Calculated properties

crystal, symmetry, method, formation energy [eV per atom]
monoclinic Ba7As4O, #12, r2SCAN+rVV10, -1.55
hexagonal Ir2Sn3, #194, r²SCAN, -0.26
tetragonal ThZnGe2, #139, r²SCAN, -0.56
rhombohedral RbNpS2, #166, r2SCAN+rVV10, -1.93